DFT results

rhombohedral ZnHgSSe in R3m by PET-MAD-S 1.6+D3(BJ) (machine-learned potential) → frequency of the lowest Γ-point optical mode (negative values denote imaginary frequencies) 29.24 cm⁻¹
Zr2Co2Ag in P4/mbm by DFT-PBEsol → frequency of the lowest Γ-point optical mode (negative values denote imaginary frequencies) 97.99 cm⁻¹
rhombohedral AgCu2Sn3S8 in R-3m by DFT-PBEsol → frequency of the lowest Γ-point optical mode (negative values denote imaginary frequencies) 42.76 cm⁻¹
Nb7Cu in I4/mmm by PET-OMat-S (machine-learned potential) → frequency of the lowest Γ-point optical mode (negative values denote imaginary frequencies) 102.8 cm⁻¹
rhombohedral AuBa2O2I in R-3m by DFT-PBEsol → frequency of the lowest Γ-point optical mode (negative values denote imaginary frequencies) 41.95 cm⁻¹, mean electronic dielectric constant ε_∞ 4.199, static refractive index n(0) averaged over directions 2.049, refractive index difference n_e − n_o 0.044
tetragonal Fe2ThSi2 in I4/mmm by DFT-PBEsol → frequency of the lowest Γ-point optical mode (negative values denote imaginary frequencies) 134.0 cm⁻¹
orthorhombic AgCr2N in Pmmn by PET-OMat-S (machine-learned potential) (remark: not the ground state) → frequency of the lowest Γ-point optical mode (negative values denote imaginary frequencies) 87.06 cm⁻¹
tetragonal Ga2Cr5Ti in P-4m2 by PET-OMat-S (machine-learned potential) → frequency of the lowest Γ-point optical mode (negative values denote imaginary frequencies) 115.6 cm⁻¹